Compound & Space group & Case & Method & Distance from cerium to the furthest atom in its first coordination sphere [Å] & Change in cell volume [%] \\
\hline
Ce$_2$N$_2$Cl$_5$ & Cmmm & at 1 GPa & r²SCAN & 2.019 & -3.489 \\
Ce3Co2Zn2 & C2/m & at 3 GPa & r²SCAN & 3.032 & -5.161 \\